First-principles data

crystal & space group & case & method & average Fermi velocity [×10⁵ m/s] \\
\hline
Na2AuSn3 & P63/mmc & r2SCAN structure & r²SCAN + spin-orbit coupling & 4.72 \\